Compound; Space group; System; Functional; Remark; Result
gaseous methoxo(methyl)bis(methylcyclopentadienyl)zirconium (Zr(MeCp)2Me(OMe)); -; Zr atom (bonded to O and 11 C), isolated molecular species; r2SCAN+rVV10; -; "bond length Zr-O 1.95 Å; shortest bond length Zr-C 2.29 Å; longest bond length Zr-C 2.58 Å"
gas-phase dissociative ionization e⁻ + Al(acac)3 → Al(acac)2 + acac⁺ (rearranged) + 2 e⁻; -; acac: acetylacetonato; ωB97M-V//ωB97X-D3(BJ); not checked against measurements; thermochemical threshold energy at 0 K 12.87 eV
gaseous Mo(NMe2)4; -; name: tetrakis(dimethylamido)molybdenum; ωB97M-V//ωB97X-D3(BJ); "not checked against measurements; far from the other functionals"; vertical ionization energy 5.42 eV
reaction Al(CH3)3* → Al(CH3)2* + CH3* on Al-terminated θ-CuAl2(001) precovered with 15.7 Al per nm²; -; slab area 1.46 × 10⁻¹⁴ cm² per cell; harmonic transition-state theory on rev-vdW-DF2; "this method missed its lab check on clean surfaces' barriers; the surface itself rearranges"; "log10 of the backward rate constant in s⁻¹ (300 °C, per site at unit coverages) 8.4; log10 of the reaction probability per collision from the gas (300 °C) 0.0"
clean ruthenium (0001) surface; -; "tricarbonyl(trimethylenemethane)ruthenium adsorbed on a full inhibitor layer of CF3COOH (bound by CF3COOH → C2O2F3* + ½ H2; 6.3 per nm²), 1.57 nm² of surface per supercell"; rev-vdW-DF2//r2SCAN+rVV10; not checked against measurements; molecular adsorption energy (negative if bound) -0.27 eV
TiAl2; Cmmm, #65; a < b setting; DFT (PBEsol); not checked against measurements; "Fermi surface area summed over both spins 16.4 Å⁻²; mean Fermi velocity 4.48 ×10⁵ m/s; density of states at the Fermi level 0.409 states/(eV atom)"
Ge(100)-(2×1), with one OH and one H on each dimer, and every OH on the same side of the row; -; "band of the bend of GeH bonded to three Ge (the lower in wavenumber of 2 such; one mode per cell) at the reacting site after the step O-H* + Hf(NMe2)4 → O-Hf(NMe2)3* + HNMe2, 1.3 nm² cell"; rev-vdW-DF2; the product may have lower forms; harmonic wavenumber 494 cm-1
amorphous In-Ga-Zn-O (In:Ga:Zn = 1:1:2); -; "Ga atom (with a share of the trapped electrons; neighbours O at 1.84, 1.89 and 1.98 Å; nearest metal Zn at 2.45 Å; 2.1 Å from the defect) at an O vacancy (charge 0; the missing O was bonded to 1 In, 1 Ga and 2 Zn; nearest metals Zn at 1.8 Å, Ga at 2.1 Å, In at 2.5 Å, Zn at 2.6 Å and Zn at 2.9 Å)"; r2SCAN meta-GGA; "not checked against measurements; a learned potential made the glass; with the core hole its sign may differ"; "initial-state Ga 1s binding-energy shift (relative to its element's mean in the defect-free film) -0.20 eV; initial-state Ga 1s binding-energy shift (relative to the same atom without the defect) -0.21 eV"
gaseous Ge(OH)⁺; -; singlet, cation of: hydroxogermanium; ωB97X-D3(BJ); -; zero-point energy 0.319 eV
aluminum antimonide; F-43m, #216; (110) antiphase boundary, after in-plane rigid-body translation from the ideal structure, repeat period 30 Å; r2SCAN meta-GGA; not checked against measurements; "calculated band gap narrowing 0.371 eV; valence band edge relative to the perfect crystal's 0.295 eV; conduction band edge relative to the perfect crystal's -0.076 eV"
otherwise hydrogen-covered silicon (111) surface; -; reaction NH3(g) → NH2* + H* (dissociative adsorption) at two neighbouring top atoms (bare Si and bare Si), slab model with a 1.15 nm² lateral cell; RPBE//r2SCAN+rVV10; r2SCAN+rVV10 missed its lab check on barriers; "activation barrier (from the adsorbed state) 0.46 eV; transition-state energy (relative to the separated reactants) -0.60 eV; reverse barrier 1.49 eV"
elementary step IrO3* + * → IrO2* + O* on Ir(211); -; -; optB88-vdW//rev-vdW-DF2; the same calculation in rev-vdW-DF2 missed its lab check; activation barrier from the adsorbed reactant 0.35 eV
gas-phase dissociative ionization e⁻ + SiMe2(OSiH3) → SiMe(OSiH3)⁺ + CH3 + 2 e⁻; -; -; CCSD(T)//ωB97X-D3(BJ); not checked against measurements; thermochemical threshold energy at 0 K 10.24 eV
tetragonal (P42/nmc) phase of ZrO2 doped with Ca on 3.12% of cation sites, with 1.56% of the O sites vacant for charge compensation; -; in-plane cell vectors of the polar phase's (001) plane scaled by -1% biaxial strain, own orientation of lowest energy, one special quasi-random Zr31CaO63 cell; HSE06 on r2SCAN+rVV10 geometries; the same calculation in r2SCAN+rVV10 missed its lab check; energy relative to the polar Pca21 film 20.0 meV per formula unit
P42/mnm phase of SnO2 in which antimony substitutes for 2.08% of the tin atoms (5.7×10²⁰ dopants per cm³); -; periodic dopants in the neutral charge state, lattice vectors of the r2SCAN-relaxed undoped host, spin-orbit effects omitted; r2SCAN meta-GGA; the same calculation in HSE06 missed its lab check; "optical effective mass along c (undoped host with as many electrons in rigid bands) 0.303 m_e; optical effective mass perpendicular to c (undoped host with as many electrons in rigid bands) 0.369 m_e"
In-Ga-O in the amorphous phase (In:Ga at. ratio 3:1); -; "O atom (bonded to 3 In; 2.68 Å from the defect) at an O vacancy (charge +2; the missing O was bonded to 3 In; nearest metals In at 2.2 Å, In at 2.3 Å, In at 2.3 Å, In at 3.6 Å and In at 3.6 Å)"; HSE06 on r2SCAN geometries; "such values missed their lab check; a learned potential made the glass"; quadrupole coupling C_Q of ¹⁷O 6.21 MHz
gaseous CF3N; -; -; ωB97M-V//ωB97X-D3(BJ); not checked against measurements; adiabatic electron affinity 2.40 eV
interstitial C near the SiO2/4H-SiC interfaces on both polar faces; -; 0.9 Å into the amorphous SiO2 from interface 1, the Si face, (0001), of 4H-SiC against SiO2, bonded to 1 C + 1 O + 1 Si at charge +2, bonded to 1 C + 2 Si at charge -2; HSE06 hybrid DFT; "one site in one model; this method missed its lab check"; isotropic C-13 hyperfine coupling of the atom with the most spin (charge state +1) 252.9 MHz
two-atom system of uncharged S and Ru in free space; -; lowest-energy state found, ratio of the interatomic potential to the unscreened nuclear repulsion; scalar-relativistic r2SCAN; not checked against measurements; screening function (2 Å apart) -0.000855
two-atom system of uncharged O and Mn in free space; -; lowest-energy spin-unrestricted solution found; scalar-relativistic MP2; unlike r2SCAN's; net number of unpaired spins (1.2 Å apart) 1
aqueous equilibrium [Fe(C2H9N2)(OH)(H2O)4]³⁺ ⇌ [Fe(C2H8N2)(OH)(H2O)3]²⁺ + H2O + H⁺; -; ligand, in any protonation state: ethylenediamine; LC-ωPBE-D3(BJ)/SMD//B3LYP-D4 with no outer waters and a literature proton hydration energy; "the same calculation in ωB97M-V/SMD missed its lab check; the method's mean absolute error on like measurements is 4.1 log units"; pKa at 25 °C -1.6
the gas-phase dissociation SeH(NCO) → SeH + NCO; -; -; PBE0-D3(BJ)//ωB97X-D3(BJ); not checked against measurements; bond dissociation energy at 0 K 2.52 eV
cubic BAs; F-43m; C on B's site, charge +1; DFT (PBEsol); -; "distance from C to As (the 4 nearest As) 2.05 Å; stretching force constant between C and As (the 4 nearest As) 6.4 eV/Å²"
interstitial hydrogen in amorphous gallium zinc oxide (Ga:Zn = 1:1); -; averaged over samples, EF at the CBM, relative to ½H2; r2SCAN meta-GGA; "a learned potential made the glass; not checked against measurements"; "formation energy at the most stable site (charge +1) -0.65 eV; formation energy at the most stable site (charge -1, counting only the hydride at -1) 0.28 eV"
splitting of adsorbed Ta(NH)I into adsorbed Ta(NH) and one iodine adatom on the nitrogen-terminated (10-11) plane of epsilon-phase TaN; -; -; rev-vdW-DF2; -; "Ta-I distance in the transition state (breaking bond) 3.48 Å; magnitude of the transition state's imaginary frequency (rigid slab) 46 cm-1; net Bader charge on the adsorbate in the transition state -0.68 e; zero-point correction to the forward barrier -0.02 eV"
aqueous cleavage of the Si-O bond of Si(C2H5)(OH)2-OSiH3 (a cluster model of a low-k film or a silane's monolayer) by OH⁻; -; extra explicit waters: 3, etchant: 1 M, mechanism: associative; LC-ωPBE-D3(BJ)/SMD//B3LYP-D4; this method missed its lab check; "Gibbs energy of the reactant complex relative to the separated reactants (25 °C) -11.9 kJ/mol; Gibbs energy of the first transition state relative to the separated reactants (Si-O forms, 25 °C) 60.8 kJ/mol; Gibbs energy of the intermediate relative to the separated reactants (adduct, 25 °C) 41.4 kJ/mol; Gibbs energy of the second transition state relative to the separated reactants (Si-O breaks, 25 °C) 49.2 kJ/mol; Gibbs energy of the product complex relative to the separated reactants (25 °C) -0.7 kJ/mol"
gas-phase fragmentation [WCl(OH)]⁺ → [WCl]⁺ + OH; -; -; ωB97M-V//ωB97X-D3(BJ); not checked against measurements; dissociation energy at 0 K 5.48 eV
gold; Fm-3m, #225; nitrogen displaced off-center from the gold lattice site; RPBE + defect scattering theory; -; residual resistivity in the dilute limit 10.7 μΩ cm per at.%
InBr2(C2H4)⁻ formation by electron attachment to gas-phase InBr3(C2H4) with loss of a neutral bromine atom; -; -; r2SCAN-D4//ωB97X-D3(BJ); not checked against measurements; thermochemical threshold energy at 0 K 0.31 eV
gas-phase dissociation 1,4-C6H4F2⁺ → C6H3F2 (SMILES Fc1[c]cc(F)cc1) + H⁺; -; parent molecule: 1,4-difluorobenzene; ωB97M-V//ωB97X-D3(BJ); not checked against measurements; dissociation energy at 0 K 9.47 eV
low-density non-crystalline InGaZnO4 (mass density 5.53 g/cm³); -; "O atom (bonded to 3 Ga; 3.78 Å from the defect) at interstitial H (charge +1; as a hydroxyl; nearest metals Ga at 2.4 Å, In at 2.7 Å, Ga at 2.8 Å, Zn at 2.9 Å and In at 3.5 Å)"; r2SCAN meta-GGA; "such values missed their lab check; a learned potential made the glass"; "quadrupole coupling C_Q of ¹⁷O 4.58 MHz; field-gradient asymmetry η 0.37"
InAs (F-43m) with Zn replacing 3.12% of the In atoms (5.6×10²⁰ cm⁻³); -; neutral dopants in a periodic supercell, lattice constants fixed at the undoped r2SCAN+rVV10 values, without SOC; HSE06 on r2SCAN geometries; not checked against measurements; "Fermi level below the valence band edge (undoped host with as many holes in rigid bands) 0.190 eV; density of states at the Fermi level (undoped host with as many holes in rigid bands) 4.5e+21 per eV per cm³"